Computed values

Within r2SCAN+rVV10, Tl2Cu2SnS4 (Ibam) is found to have a degree of elongation of the equilibrium particle shape of 1.02, a particle flatness (Wulff model) of 1.15, a surface area fraction of the dominant form on the equilibrium crystal shape of 23 %, an average surface energy of the equilibrium crystal shape of 0.376 J/m², an E_f of a 5 nm nanoparticle of -0.346 eV/atom and a Wulff shape sphericity Ψ of 0.93.

In experiments on Sn (I41/amd), the mean surface energy is 0.685 J/m² (at the melting point). gray tin (Sn) was studied in r2SCAN+rVV10 (remark: with most of the surface rearranged), where its degree of elongation of the equilibrium particle shape equals 1, its particle flatness (Wulff model) equals 1, its average surface energy of the equilibrium crystal shape equals 0.78 J/m², its E_f of a 5 nm nanoparticle equals 0.209 eV/atom, its Wulff shape sphericity Ψ equals 0.98 and its A({001})/A_total from the Wulff construction equals 11.4 %.

Within r2SCAN, NdFe5Ga7 (Imm2) is found to have a degree of elongation of the equilibrium particle shape of 1.025, a particle flatness (Wulff model) of 1.03, a surface area fraction of the dominant form on the equilibrium crystal shape of 18 %, an average surface energy of the equilibrium crystal shape of 1.42 J/m², an E_f of a 5 nm nanoparticle of -0.088 eV/atom and a Wulff shape sphericity Ψ of 0.95.

Nb2MoRu (#225) was studied in r2SCAN, where its degree of elongation of the equilibrium particle shape equals 1, its particle flatness (Wulff model) equals 1, its surface area fraction of the dominant form on the equilibrium crystal shape equals 44 %, its average surface energy of the equilibrium crystal shape equals 2.857 J/m², its E_f of a 5 nm nanoparticle equals 0.075 eV/atom and its Wulff shape sphericity Ψ equals 0.97.

Within r2SCAN+rVV10, Y5Pt3 (#193) is found to have a degree of elongation of the equilibrium particle shape of 1, a particle flatness (Wulff model) of 1.24, a surface area fraction of the dominant form on the equilibrium crystal shape of 29 %, an average surface energy of the equilibrium crystal shape of 1.278 J/m², an E_f of a 5 nm nanoparticle of -0.794 eV/atom and a Wulff shape sphericity Ψ of 0.97.

Within r2SCAN, GdScO3 (Pnma) is found to have a degree of elongation of the equilibrium particle shape of 1.04, a particle flatness (Wulff model) of 1.03, an average surface energy of the equilibrium crystal shape of 1.368 J/m² and an E_f of a 5 nm nanoparticle of -3.659 eV/atom.

Ag2InGaTe4 (I-4) was studied in r2SCAN+rVV10, where its degree of elongation of the equilibrium particle shape equals 1.17, its particle flatness (Wulff model) equals 1, its surface area fraction of the dominant form on the equilibrium crystal shape equals 41 %, its average surface energy of the equilibrium crystal shape equals 0.41 J/m², its E_f of a 5 nm nanoparticle equals -0.205 eV/atom and its Wulff shape sphericity Ψ equals 0.93.

Within r2SCAN+rVV10, Sr4NiZn3 (#25) is found to have a degree of elongation of the equilibrium particle shape of 1.02, a particle flatness (Wulff model) of 1.42, a surface area fraction of the dominant form on the equilibrium crystal shape of 35 %, an average surface energy of the equilibrium crystal shape of 0.61 J/m², an E_f of a 5 nm nanoparticle of 0.022 eV/atom and a Wulff shape sphericity Ψ of 0.90.

famatinite-type Cu3SbSe4 was studied in r2SCAN+rVV10, where its degree of elongation of the equilibrium particle shape equals 1, its particle flatness (Wulff model) equals 1.05, its surface area fraction of the dominant form on the equilibrium crystal shape equals 51 %, its average surface energy of the equilibrium crystal shape equals 0.45 J/m², its E_f of a 5 nm nanoparticle equals -0.137 eV/atom and its Wulff shape sphericity Ψ equals 0.94.

Within r2SCAN, Zr5Al3N (#193) is found to have a degree of elongation of the equilibrium particle shape of 1, a particle flatness (Wulff model) of 1, a surface area fraction of the dominant form on the equilibrium crystal shape of 42 %, an average surface energy of the equilibrium crystal shape of 1.793 J/m², an E_f of a 5 nm nanoparticle of -0.539 eV/atom and a Wulff shape sphericity Ψ of 0.96.

Within r2SCAN+rVV10, Sc3S2 (#166) is found to have a degree of elongation of the equilibrium particle shape of 1.18, a particle flatness (Wulff model) of 1, a surface area fraction of the dominant form on the equilibrium crystal shape of 98 %, an average surface energy of the equilibrium crystal shape of 0.903 J/m², an E_f of a 5 nm nanoparticle of -1.560 eV/atom and a Wulff shape sphericity Ψ of 0.81.

Zr3Cu4Ge2 (#189) was studied in r2SCAN, where its degree of elongation of the equilibrium particle shape equals 1.11, its particle flatness (Wulff model) equals 1, its surface area fraction of the dominant form on the equilibrium crystal shape equals 46 %, its average surface energy of the equilibrium crystal shape equals 1.88 J/m², its E_f of a 5 nm nanoparticle equals -0.298 eV/atom and its Wulff shape sphericity Ψ equals 0.96.

Ba2Bi (I4/mmm) was studied in r2SCAN, where its degree of elongation of the equilibrium particle shape equals 1.03, its particle flatness (Wulff model) equals 1, its surface area fraction of the dominant form on the equilibrium crystal shape equals 34 %, its average surface energy of the equilibrium crystal shape equals 0.37 J/m², its E_f of a 5 nm nanoparticle equals -0.855 eV/atom and its Wulff shape sphericity Ψ equals 0.91.

Within r2SCAN, CaTi4Rh5 (#123) is found to have a degree of elongation of the equilibrium particle shape of 1, a particle flatness (Wulff model) of 1.84, a surface area fraction of the dominant form on the equilibrium crystal shape of 42.8 %, an average surface energy of the equilibrium crystal shape of 1.30 J/m², an E_f of a 5 nm nanoparticle of -0.581 eV/atom and a Wulff shape sphericity Ψ of 0.85.

Within r2SCAN+rVV10, calcite-type TiBO3 (#167) is found to have a degree of elongation of the equilibrium particle shape of 1, a particle flatness (Wulff model) of 1.15, an average surface energy of the equilibrium crystal shape of 1.238 J/m², an E_f of a 5 nm nanoparticle of -2.816 eV/atom and a Wulff shape sphericity Ψ of 0.91.

Na2Ti2Sb2O (#139) was studied in r2SCAN+rVV10, where its degree of elongation of the equilibrium particle shape equals 1, its particle flatness (Wulff model) equals 2.37, its surface area fraction of the dominant form on the equilibrium crystal shape equals 50 %, its average surface energy of the equilibrium crystal shape equals 0.61 J/m², its E_f of a 5 nm nanoparticle equals -1.151 eV/atom and its Wulff shape sphericity Ψ equals 0.82.

Within r2SCAN+rVV10, Zr2CoCuSn2 (#156) is found to have a degree of elongation of the equilibrium particle shape of 1, a particle flatness (Wulff model) of 1.117, a surface area fraction of the dominant form on the equilibrium crystal shape of 31 %, an average surface energy of the equilibrium crystal shape of 1.90 J/m², an E_f of a 5 nm nanoparticle of -0.216 eV/atom and a Wulff shape sphericity Ψ of 0.96.

Ti6Al2C (#225) was studied in r2SCAN, where its degree of elongation of the equilibrium particle shape equals 1, its particle flatness (Wulff model) equals 1, its surface area fraction of the dominant form on the equilibrium crystal shape equals 60 %, its average surface energy of the equilibrium crystal shape equals 1.914 J/m², its E_f of a 5 nm nanoparticle equals -0.215 eV/atom and its Wulff shape sphericity Ψ equals 0.93.

alpha-Sr2VO4 (#139) was studied in r2SCAN, where its degree of elongation of the equilibrium particle shape equals 1, its particle flatness (Wulff model) equals 1.27, its average surface energy of the equilibrium crystal shape equals 0.943 J/m², its E_f of a 5 nm nanoparticle equals -2.942 eV/atom and its Wulff shape sphericity Ψ equals 0.91.

Within r2SCAN+rVV10, In2Zr3Te6 (#12) is found to have a degree of elongation of the equilibrium particle shape of 1.02, a particle flatness (Wulff model) of 1.504, a surface area fraction of the dominant form on the equilibrium crystal shape of 34 %, an average surface energy of the equilibrium crystal shape of 0.35 J/m², an E_f of a 5 nm nanoparticle of -0.722 eV/atom and a Wulff shape sphericity Ψ of 0.87.

Within r2SCAN+rVV10, NiSc7Br12 (#148) is found to have a degree of elongation of the equilibrium particle shape of 1.8, a particle flatness (Wulff model) of 1, a surface area fraction of the dominant form on the equilibrium crystal shape of 65 %, an average surface energy of the equilibrium crystal shape of 0.33 J/m², an E_f of a 5 nm nanoparticle of -1.626 eV/atom and a Wulff shape sphericity Ψ of 0.87.

Within r2SCAN+rVV10, Fe7Co2 (#164) is found to have a degree of elongation of the equilibrium particle shape of 1.02, a particle flatness (Wulff model) of 1, an average surface energy of the equilibrium crystal shape of 3.03 J/m², an E_f of a 5 nm nanoparticle of 0.156 eV/atom and a Wulff shape sphericity Ψ of 0.97.

Within r2SCAN, MgTiN2 (#166) is found to have a degree of elongation of the equilibrium particle shape of 1.01, a particle flatness (Wulff model) of 1, a surface area fraction of the dominant form on the equilibrium crystal shape of 100 %, an average surface energy of the equilibrium crystal shape of 1.21 J/m², an E_f of a 5 nm nanoparticle of -1.455 eV/atom and a Wulff shape sphericity Ψ of 0.81.

rhombohedral Bi2Se3 (R-3m) was studied in r2SCAN+D4, where its degree of elongation of the equilibrium particle shape equals 1, its particle flatness (Wulff model) equals 3.19, its surface area fraction of the dominant form on the equilibrium crystal shape equals 58 %, its average surface energy of the equilibrium crystal shape equals 0.25 J/m², its E_f of a 5 nm nanoparticle equals -0.364 eV/atom and its Wulff shape sphericity Ψ equals 0.74.

La2GaGe2 (#12) was studied in r2SCAN+rVV10, where its degree of elongation of the equilibrium particle shape equals 1.05, its particle flatness (Wulff model) equals 1.04, its surface area fraction of the dominant form on the equilibrium crystal shape equals 27 %, its average surface energy of the equilibrium crystal shape equals 1.02 J/m², its E_f of a 5 nm nanoparticle equals -0.683 eV/atom and its Wulff shape sphericity Ψ equals 0.92.

Within r2SCAN, Sc4In2O9 (P-3c1) is found to have a degree of elongation of the equilibrium particle shape of 1, a particle flatness (Wulff model) of 1.01, a surface area fraction of the dominant form on the equilibrium crystal shape of 55 %, an average surface energy of the equilibrium crystal shape of 1.45 J/m², an E_f of a 5 nm nanoparticle of -3.012 eV/atom and a Wulff shape sphericity Ψ of 0.93.

HfSe (#187) was studied in r2SCAN, where its degree of elongation of the equilibrium particle shape equals 1, its particle flatness (Wulff model) equals 1.14, its surface area fraction of the dominant form on the equilibrium crystal shape equals 45 %, its average surface energy of the equilibrium crystal shape equals 1.485 J/m², its E_f of a 5 nm nanoparticle equals -1.107 eV/atom and its Wulff shape sphericity Ψ equals 0.96.

β-BaCu2S2 was studied in r2SCAN+rVV10, where its degree of elongation of the equilibrium particle shape equals 1, its particle flatness (Wulff model) equals 1.04, its surface area fraction of the dominant form on the equilibrium crystal shape equals 55 %, its average surface energy of the equilibrium crystal shape equals 0.671 J/m², its E_f of a 5 nm nanoparticle equals -1.035 eV/atom and its Wulff shape sphericity Ψ equals 0.94.

monoclinic SrBiO3 was studied in r2SCAN, where its degree of elongation of the equilibrium particle shape equals 1.01, its particle flatness (Wulff model) equals 1.023, its surface area fraction of the dominant form on the equilibrium crystal shape equals 28 %, its average surface energy of the equilibrium crystal shape equals 0.72 J/m², its E_f of a 5 nm nanoparticle equals -1.907 eV/atom and its Wulff shape sphericity Ψ equals 0.94.

Within r2SCAN, Zr5Al3C (P63/mcm) is found to have a degree of elongation of the equilibrium particle shape of 1.05, a particle flatness (Wulff model) of 1, a surface area fraction of the dominant form on the equilibrium crystal shape of 31.5 %, an average surface energy of the equilibrium crystal shape of 1.82 J/m², an E_f of a 5 nm nanoparticle of -0.305 eV/atom and a Wulff shape sphericity Ψ of 0.97.

Within r2SCAN, Ba2Ti6O13 (#12) is found to have a degree of elongation of the equilibrium particle shape of 1, a particle flatness (Wulff model) of 1.213, a surface area fraction of the dominant form on the equilibrium crystal shape of 21 %, an average surface energy of the equilibrium crystal shape of 0.97 J/m², an E_f of a 5 nm nanoparticle of -3.262 eV/atom and a Wulff shape sphericity Ψ of 0.91.

CaMg2N2 (#164) was studied in r2SCAN+rVV10, where its degree of elongation of the equilibrium particle shape equals 1, its particle flatness (Wulff model) equals 1.17, its surface area fraction of the dominant form on the equilibrium crystal shape equals 77 %, its average surface energy of the equilibrium crystal shape equals 1.16 J/m², its E_f of a 5 nm nanoparticle equals -0.895 eV/atom and its Wulff shape sphericity Ψ equals 0.85.